compound	space group	theory	current spin polarization along the optimal direction [%]	maximum altermagnetic spin splitting [eV]	average altermagnetic (AM) splitting of opposite-spin bands [eV]
BaCoP2O7	P-1	r²SCAN+U	0.00	0.00	0.000